Calculated properties

Formula & Symmetry & Case & Functional & Remark & Result \\
\hline
Zr$_{2}$LaNaO$_{6}$ & Imm2, #44 & - & DFT-PBEsol & doubtful & m$_{h}$* (harmonic average over directions) 1.891 m_e \\
AlGaCdTe$_{4}$ & C2, #5 & - & DFT-PBE & - & m$_{h}$* (harmonic average over directions) 0.262 m_e \\
CdCaC$_{2}$O$_{6}$ & R-3, #148 & - & r2SCAN+rVV10 & - & m$_{h}$* (harmonic average over directions) 2.005 m_e \\
AlGa$_{3}$As$_{2}$PSb & Pm, #6 & - & DFT-PBEsol & doubtful & m$_{h}$* (harmonic average over directions) 0.291 m_e \\
HfSSe & P2$_{1}$/m, #11 & two-dimensional crystal, 1-layer slab & rev-vdW-DF2 & - & m$_{h}$* (harmonic average over directions) 0.215 m_e \\
In$_{2}$SiGeO$_{7}$ & Cm, #8 & - & DFT (LDA) & doubtful & m$_{h}$* (harmonic average over directions) 2.109 m_e \\
CdCl$_{2}$ & R-3m, #166 & - & DFT-r2SCAN & doubtful & m$_{h}$* (harmonic average over directions) 1.274 m_e \\
SnGeBi4Te8 & Cm & - & vdW-DF2 & doubtful: the gap is so narrow that the bands may be inverted & m$_{h}$* (harmonic average over directions) 0.256 m_e \\
Ga$_{3}$AsPN & P2$_{1}$, #4 & - & r2SCAN+rVV10 & doubtful & m$_{h}$* (harmonic average over directions) 0.312 m_e \\
BiSbTe3 & C2/m & sheet, 2 layers & PBE+D3(BJ) & - & m$_{h}$* (harmonic average over directions) 0.213 m_e \\
CuGaSSe & Cc & - & DFT-PBEsol & - & m$_{h}$* (harmonic average over directions) 0.225 m_e; G$_{VRH}$ 34.00 GPa; Hill-averaged Young's modulus 89.11 GPa; ν$_{VRH}$ 0.310; speed of sound (longitudinal, polycrystalline) 4.917 km s⁻¹ \\
AlGa$_{2}$SbAs$_{2}$ & C2, #5 & - & DFT (LDA) & - & m$_{h}$* (harmonic average over directions) 0.102 m_e \\